4H-SiC in P63mc, N on C's site next to S on C's site, 4H polytype, charge 0, spin 1/2, on the hexagonal site of C and the quasi-cubic site of C, about Cs symmetry, nucleus: Si with 4 C at 1.88 to 1.90 Å, 2.75 Å from the atom with the most spin, mean of 2 alike; DD-PBE0 on HSE06 geometries (remark: probably depends on the cell's size); net spin within the atom's Voronoi cell 0.059 electrons